formula  case  theory  remark  result
otherwise H-covered Si(110)  reaction SiH4(g) → SiH3* + H* (dissociative adsorption) at two top atoms that surface each other across a trough (bare Si and bare Si), 1.25 nm² cell  r²SCAN+rVV10  this method missed its lab check on barriers; a barrierless path may exist  activation barrier (from the adsorbed state) 0.15 eV; transition-state energy (relative to the separated reactants) -0.02 eV; reverse barrier 2.33 eV; overall barrier (largest rise from any state to a later one) 0.15 eV
amorphous SiBCN containing 8 atomic percent hydrogen (modeled as Si28B24N54C8H10)  reaction Si-N + H2 → Si-H + H-N of one molecule with one Si-N bond, at the bond with the most stable TS found  PBE0-D3(BJ) on r²SCAN+rVV10 geometries  barely checked against measurements; the glass is a bond-switching model; this glass's gap and easiest reactions may be those of defects; probably about 0.2 eV too low, to judge by coupled cluster on molecules; the molecule may have easier ways to react  activation barrier (from the molecule's lowest state beside the bond) 0.85 eV
amorphous SiO2 with 1.4 free OH per nm²  etch step (*O)2SiF2 + HF(g) → (*O)SiF3 + *OH (HF breaking the Si-O back bond, with a neighbouring group of the surface as the proton's relay; once the site has reacted with 1 HF), at the Si that starts bonded to F at 1.58, F at 1.58, O at 1.59 and O at 1.60 Å, whose 1.60 Å bond breaks, 1.45 nm² cell  HSE06-D3(BJ)//r²SCAN+rVV10 with a ωB97M-V cluster correction  r2SCAN+rVV10 missed its lab check on barriers; one patch of a glass that a learned potential made; one site of one small amorphous model; other bonds change too; the surface is metastable, as it has a lower form  activation barrier (from the adsorbed state) 1.45 eV; transition-state energy (relative to the separated reactants) 1.05 eV; overall barrier (largest rise from any state to a later one) 1.45 eV
NH2/NH-terminated β-Si3N4(0001) (6.0 NH2 nm⁻², 6.0 NH nm⁻²)  reaction N-H* + SiH2I2 → N-SiH2I* + HI (first ligand exchange), A = 1.50 nm² per surface cell  r²SCAN+rVV10  this method missed its lab check on barriers  activation barrier (from the adsorbed state) 0.19 eV; transition-state energy (relative to the separated reactants) -0.46 eV; reverse barrier (from the adsorbed products) 0.56 eV; overall barrier (largest rise from any state to a later one, desorption included) 0.86 eV
stepped 4H-SiC(000-1) surface with bilayer steps, H-terminated except at the reaction site  reaction SiCl2(g) + CH3* → CH2(SiHCl2)* (insertion in a surface bond) at a surface Si atom at a step's edge, H bonded to a neighbouring Si, A = 2.62 nm² per cell  rev-vdW-DF2//r²SCAN+rVV10  not checked against measurements  activation barrier (from the adsorbed state) 2.11 eV; transition-state energy (relative to the separated reactants) 1.46 eV; reverse barrier 3.07 eV; overall barrier (largest rise from any state to a later one) 2.11 eV
clean copper (111) surface  reaction CH3S* → CH3* + S* at a full inhibitor layer of methanethiol (bound by MeSH → CH3S* + ½ H2; 6.1 per nm²), A = 1.48 nm² per cell  RPBE//r²SCAN+rVV10  r2SCAN+rVV10 missed its lab check on layers' densities and losses  activation barrier 1.38 eV
Si0.5Ge0.5(100)-(2×1) slab with one H adsorbed on each atom of the surface dimers  reaction AsH3 → AsH2* + H* (opening one of the surface's Si-Ge bonds), A = 1.22 nm² per cell  HSE06-D3(BJ)//r²SCAN+rVV10  r2SCAN+rVV10 missed its lab check on barriers; one random arrangement of the alloy  activation barrier (from the adsorbed state) 1.76 eV; transition-state energy (relative to the separated reactants) 1.40 eV
a-HfO2 slab with 6.7 surface OH per nm²  reaction O-H* + Hf(OtBu)4 → O-Hf(OtBu)3* + tBuOH (Hf(OtBu)4 = tetrakis(tert-butoxo)hafnium) at a full inhibitor layer of butylphosphonic acid (bound by BuPO3H2 + OH* → PC4H10O3* + H2O; 3.3 per nm²), A = 1.19 nm² per cell  ωB97M-V//r²SCAN+rVV10  not checked against measurements; crowded by its periodic images; from a constrained structure, not a true saddle; one patch of a glass that a learned potential made; other bonds change too  activation barrier (from the adsorbed state) 6.64 eV
clean TiN (100) facet  reaction EtOH → C2H5O* + H* (by C-H scission, on the surface's metal atoms; EtOH = ethanol), A = 1.16 nm² per cell  r²SCAN+rVV10  this method missed its lab check on barriers  activation barrier (from the adsorbed state) 1.76 eV; transition-state energy (relative to the separated reactants) 0.86 eV
clean molybdenum (110) surface  reaction RuCpEt(CO)2 → Ru(C5H5)Et(CO)* + CO* (RuCpEt(CO)2 = dicarbonyl(cyclopentadienyl)(ethyl)ruthenium), A = 1.12 nm² per cell  RPBE//r²SCAN+rVV10  r2SCAN+rVV10 missed its lab check on barriers  activation barrier (from the adsorbed state) 0.09 eV; transition-state energy (relative to the separated reactants) -1.25 eV
hydroxylated monoclinic ZrO2(-111), with 4.5 bridging OH per nm²  reaction O-H* + Mo(NtBu)2(NMe2)2 → O-Mo(NtBu)(NHtBu)(NMe2)2* (Mo(NtBu)2(NMe2)2 = bis(tert-butylimido)bis(dimethylamido)molybdenum), 1.33 nm² cell  rev-vdW-DF2//r²SCAN+rVV10  r2SCAN+rVV10 missed its lab check on barriers; includes a rearrangement of the surface  activation barrier (from the adsorbed state) 0.28 eV
hydrogen-terminated germanium (110) with one Ge-H bond per top-layer atom  etch step (*Ge)(*GeH)2GeH + HF(g) + H2O(g) → (*Ge)(*GeH)2GeF + H2(g) + H2O(g) (HF replacing H, with H2O as the proton's relay), simulation cell of 1.36 nm²  rev-vdW-DF2//r²SCAN+rVV10  r2SCAN+rVV10 missed its lab check on barriers  activation barrier (from the adsorbed state) 1.35 eV; transition-state energy (relative to the separated reactants) 0.72 eV; reverse barrier (from the adsorbed products) 1.51 eV
pristine W(110) surface  reaction B2H6 → H* + B2H5* (dissociative adsorption), A = 1.13 nm² per surface cell  RPBE//r²SCAN+rVV10  r2SCAN+rVV10 missed its lab check on barriers; a higher saddle may lie on the way; a lower path may exist; other bonds change too; the saddle covers only a later part of the step  activation barrier (from the start of the path) 0.04 eV; transition-state energy (relative to the separated reactants) -0.67 eV; reverse barrier 0.68 eV
SiO2 glass with six Si atoms per OH group (represented by Si36O75H6)  reaction Si-OH + H2O → Si-OH + H2O of one molecule with one Si-OH bond, averaged over 3 representative bonds  rev-vdW-DF2 on r²SCAN+rVV10 geometries  barely checked against measurements; the glass is a bond-switching model; probably about 0.2 eV too low, to judge by coupled cluster on molecules; at some sites it includes the molecule's move from another atom, where it may react more easily  activation barrier (from the molecule's lowest state beside the bond) 1.24 eV
bare a-InGaZnO4  reaction AlCl3 → AlCl2* + Cl* (dissociative adsorption), in-plane supercell area of 1.16 nm²  rev-vdW-DF2//r²SCAN+rVV10  r2SCAN+rVV10 missed its lab check on barriers; one patch of a glass that a learned potential made  activation barrier (from the adsorbed state) 0.02 eV; transition-state energy (relative to the separated reactants) -3.41 eV; reverse barrier 0.24 eV; overall barrier (largest rise from any state to a later one) 0.02 eV
amorphous WO3 with 4.1 OH/nm² (model of the native oxide on W)  reaction O-H* + HfCp2Cl2 → O-Hf(C5H5)Cl2* + CpH (HfCp2Cl2 = dichlorobis(cyclopentadienyl)hafnium), A = 1.46 nm² per cell  optB88-vdW//r²SCAN+rVV10  r2SCAN+rVV10 missed its lab check on barriers; a lower path may exist; one patch of a glass that a learned potential made  activation barrier (from the adsorbed state) 1.27 eV; transition-state energy (relative to the separated reactants) 0.10 eV
bare Al(111)  reaction Mo(CO)6 → Mo(CO)5* + CO* (dissociative adsorption), 1.10 nm² cell  rev-vdW-DF2//r²SCAN+rVV10  r2SCAN+rVV10 missed its lab check on barriers  activation barrier (from the adsorbed state) 0.67 eV; transition-state energy (relative to the separated reactants) 0.34 eV; reverse barrier 0.93 eV; overall barrier (largest rise from any state to a later one) 0.67 eV
a-Si2N2O with mixed termination (1.7 NH2 + 3.4 OH + 3.4 NH per nm²)  reaction N-H* + Si3H8 → N-SiH2(SiH3)* + SiH4, A = 1.18 nm² per cell  rev-vdW-DF2//r²SCAN+rVV10  r2SCAN+rVV10 missed its lab check on barriers; its edge-sharing tetrahedra may be unusually reactive; one patch of a glass that a learned potential made; the slab has a lower form  activation barrier (from the adsorbed state) 1.60 eV; transition-state energy (relative to the separated reactants) 1.08 eV
tetragonal SrTiO3(001) (clean, TiO2-terminated)  etch step CH3Cl(g) → CH3 (on 1 O) + Cl (on 1 Ti) (CH3Cl breaking its C-Cl bond), surface area of 1.21 nm² per cell  rev-vdW-DF2//r²SCAN+rVV10  not checked against measurements  activation barrier (from the adsorbed state) 1.26 eV; transition-state energy (relative to the separated reactants) 0.70 eV; reverse barrier 1.98 eV
wurtzite-structure (B4) CoO(0001) with 5.7 bridging OH per nm², standing in for the native oxide of cobalt  reaction Ru(tmm)(CO)3 → C7H5O3Ru* + H* (by C-H scission, and then H2O leaves to the gas, taking the surface's OH with it; Ru(tmm)(CO)3 = tricarbonyl(trimethylenemethane)ruthenium), A = 1.40 nm² per cell  optB88-vdW//r²SCAN+rVV10  r2SCAN+rVV10 missed its lab check on barriers; a lower path may exist; this method nearly closes the oxide's gap  activation barrier (from the adsorbed state) 0.86 eV; transition-state energy (relative to the separated reactants) 0.20 eV
OH-terminated amorphous TiO2 (4.1 groups/nm²) bearing Ru(dmbd)(CO)2* formed from Ru(dmbd)(CO)3 by CO elimination  reaction Ru(dmbd)(CO)2* + H2 → Ru(dmbd)(CO)2(H2) (which leaves the surface), A = 1.46 nm² per cell  r²SCAN+rVV10  not checked against measurements; one patch of a glass that a learned potential made  activation barrier (from the adsorbed state) 0.64 eV; transition-state energy (relative to the separated reactants) 0.39 eV; reaction energy (from the separated reactants to the adsorbed products) -0.18 eV; reaction energy (from the separated reactants to the separated products) 0.61 eV; desorption energy of the gaseous product 0.79 eV
Cu2O(100) with 5.6 bridging OH/nm² (model of native copper oxide)  reaction Mo(CO)6 → Mo(CO)5* + CO, A = 1.43 nm² per cell  r²SCAN+rVV10  this method missed its lab check on barriers  activation barrier (from the adsorbed state) 0.89 eV; transition-state energy (relative to the separated reactants) 0.33 eV